| Compound | Functional | Remark | Result |
|---|---|---|---|
| pseudomorphic Ag on bare TiN(100) | rev-vdW-DF2 | the same calculation in r2SCAN+rVV10 missed its lab check on wetting | energy cost per film atom of growing monolayer 1 from strain-free bulk metal (negative when wetting is favoured) 0.55 eV; energy cost per atom of growing monolayer 2 from strain-free bulk metal -0.03 eV; energy cost per atom of growing monolayer 3 from strain-free bulk metal -0.07 eV; change in surface free energy from the first ML at 0 K, with the metal chemical potential set to the bulk metal 0.99 J m⁻²; binding energy per atom of the first monolayer relative to free atoms (positive = bound) 2.22 eV |
| pseudomorphic Mo on Mg(0001) | rev-vdW-DF2 | the same calculation in r2SCAN+rVV10 missed its lab check on wetting | energy cost per film atom of growing monolayer 1 from strain-free bulk metal (negative when wetting is favoured) 2.68 eV; energy cost per atom of growing monolayer 2 from strain-free bulk metal -0.73 eV; energy cost per atom of growing monolayer 3 from strain-free bulk metal 1.01 eV; change in surface free energy from the first ML at 0 K, with the metal chemical potential set to the bulk metal 4.87 J m⁻²; binding energy per atom of the first monolayer relative to free atoms (positive = bound) 4.08 eV; energy change per atom on swapping the first monolayer with the substrate's outermost layer -1.01 eV |
| Ru grown pseudomorphically on Nb(110) | rev-vdW-DF2 | the same calculation in r2SCAN+rVV10 missed its lab check on wetting | energy cost per film atom of growing monolayer 1 from strain-free bulk metal (negative when wetting is favoured) 0.11 eV; energy cost per atom of growing monolayer 2 from strain-free bulk metal 0.74 eV; energy cost per atom of growing monolayer 3 from strain-free bulk metal 0.40 eV; change in surface free energy from the first ML at 0 K, with the metal chemical potential set to the bulk metal 0.24 J m⁻²; binding energy per atom of the first monolayer relative to free atoms (positive = bound) 7.05 eV; energy change per atom on swapping the first monolayer with the substrate's outermost layer -0.12 eV |
| Re grown pseudomorphically on Pd(100) | rev-vdW-DF2 | the same calculation in r2SCAN+rVV10 missed its lab check on wetting | energy cost per film atom of growing monolayer 1 from strain-free bulk metal (negative when wetting is favoured) 1.24 eV; energy cost per atom of growing monolayer 2 from strain-free bulk metal -0.25 eV; change in surface free energy from the first ML at 0 K, with the metal chemical potential set to the bulk metal 2.60 J m⁻²; binding energy per atom of the first monolayer relative to free atoms (positive = bound) 6.84 eV; energy change per atom on swapping the first monolayer with the substrate's outermost layer -1.29 eV |
| Co grown pseudomorphically on Pd(111) | r2SCAN+rVV10 | this method missed its lab check on wetting; the program warned about an electronic state; the slab's magnetism may be an artefact; the reference is hcp Co, though this method puts fcc lower | energy cost per film atom of growing monolayer 1 from strain-free bulk metal (negative when wetting is favoured) 0.43 eV; energy cost per atom of growing monolayer 2 from strain-free bulk metal 0.06 eV; change in surface free energy from the first ML at 0 K, with the metal chemical potential set to the bulk metal 1.05 J m⁻² |
| Ti grown pseudomorphically on Ta(100) | rev-vdW-DF2 | the same calculation in r2SCAN+rVV10 missed its lab check on wetting | energy cost per film atom of growing monolayer 1 from strain-free bulk metal (negative when wetting is favoured) -0.57 eV; energy cost per atom of growing monolayer 2 from strain-free bulk metal 0.20 eV; energy cost per atom of growing monolayer 3 from strain-free bulk metal 0.10 eV; change in surface free energy from the first ML at 0 K, with the metal chemical potential set to the bulk metal -0.83 J m⁻²; binding energy per atom of the first monolayer relative to free atoms (positive = bound) 5.95 eV; energy change per atom on swapping the first monolayer with the substrate's outermost layer 0.73 eV |
| coherent epitaxial Cu layer on an fcc Co(110) substrate | RPBE | the same calculation in r2SCAN+rVV10 missed its lab check on wetting | energy cost per film atom of growing monolayer 1 from strain-free bulk metal (negative when wetting is favoured) -0.17 eV; energy cost per atom of growing monolayer 2 from strain-free bulk metal -0.03 eV; energy cost per atom of growing monolayer 3 from strain-free bulk metal -0.02 eV; change in surface free energy from the first ML at 0 K, with the metal chemical potential set to the bulk metal -0.31 J m⁻²; binding energy per atom of the first monolayer relative to free atoms (positive = bound) 3.21 eV; energy change per atom on swapping the first monolayer with the substrate's outermost layer 0.62 eV |
| V grown pseudomorphically on Au(110) | GGA-PBEsol | the same calculation in r2SCAN+rVV10 missed its lab check on wetting | energy cost per film atom of growing monolayer 1 from strain-free bulk metal (negative when wetting is favoured) 1.01 eV; change in surface free energy from the first ML at 0 K, with the metal chemical potential set to the bulk metal 1.37 J m⁻²; energy change per atom on swapping the first monolayer with the substrate's outermost layer -0.51 eV |
| coherently strained Nb film on bare TiN(100) | r2SCAN+rVV10 | this method missed its lab check on wetting | energy cost per film atom of growing monolayer 1 from strain-free bulk metal (negative when wetting is favoured) 0.70 eV; energy cost per atom of growing monolayer 2 from strain-free bulk metal 0.20 eV; energy cost per atom of growing monolayer 3 from strain-free bulk metal 0.22 eV; change in surface free energy from the first ML at 0 K, with the metal chemical potential set to the bulk metal 1.25 J m⁻²; binding energy per atom of the first monolayer relative to free atoms (positive = bound) 6.06 eV |
| coherently strained Al film on bare ZrN(100) | r2SCAN+rVV10 | this method missed its lab check on wetting | energy cost per film atom of growing monolayer 1 from strain-free bulk metal (negative when wetting is favoured) 0.00 eV; energy cost per atom of growing monolayer 2 from strain-free bulk metal 0.20 eV; energy cost per atom of growing monolayer 3 from strain-free bulk metal 0.17 eV; change in surface free energy from the first ML at 0 K, with the metal chemical potential set to the bulk metal 0.00 J m⁻²; binding energy per atom of the first monolayer relative to free atoms (positive = bound) 3.74 eV |
| Os grown pseudomorphically on V(110) | r2SCAN+rVV10 | this method missed its lab check on wetting; the program warned about an electronic state; the slab's magnetism may be an artefact | energy cost per film atom of growing monolayer 1 from strain-free bulk metal (negative when wetting is favoured) -0.19 eV; change in surface free energy from the first ML at 0 K, with the metal chemical potential set to the bulk metal -0.48 J m⁻²; binding energy per atom of the first monolayer relative to free atoms (positive = bound) 8.75 eV |
| coherently strained Pb film on bare TaC(100) | RPBE | the same calculation in r2SCAN+rVV10 missed its lab check on wetting | energy cost per film atom of growing monolayer 1 from strain-free bulk metal (negative when wetting is favoured) 0.16 eV; change in surface free energy from the first ML at 0 K, with the metal chemical potential set to the bulk metal 0.26 J m⁻²; binding energy per atom of the first monolayer relative to free atoms (positive = bound) 2.34 eV |